Calculated properties

| crystal | system | functional | remark | E(+6/+5) − E_V, with E_V of amorphous In2O3 [eV] |
|---|---|---|---|---|
| vacant O site with 2 N occupying 2 adjacent O sites, near the amorphous HfO2/amorphous In2O3 interface | at a depth of 1.0 Å in amorphous HfO2 from interface 1 | HSE06 hybrid DFT | one site in one model; one charge is only metastable; involves a charge at which two N have bonded as N2 or its anion; the defect moves or rebonds away from this site; an unsure charge correction; its depth differs with its charge; this method missed its lab check | 2.21 |